Simulation summary

formula; case; theory; remark; ⁶⁷Zn quadrupolar coupling constant C_Q [MHz]; EFG tensor asymmetry
amorphous-phase InGaZnO4; "Zn atom (bonded to 5 O; 3.17 Å from the defect) at an O vacancy holding one H (charge -1; as H on metal; the missing O was bonded to 2 Ga and 1 Zn; nearest metals Zn at 1.6 Å, Ga at 1.8 Å, Ga at 1.9 Å, Zn at 3.2 Å and In at 3.3 Å)"; r2SCAN; "such values missed their lab check; a learned potential made the glass; it may ionize in a larger cell; metals trap two of the electrons, and in HSE06 such forms are almost never as stable as charge +1"; 22.3; 0.37